First-principles data

When Ag2AlBS4 in I-4, #82 (biaxially strained by +1.5% in the (001) plane) is calculated with r2SCAN meta-GGA, the lattice strain Δd/d_0 of the (001) planes is -2.214 %.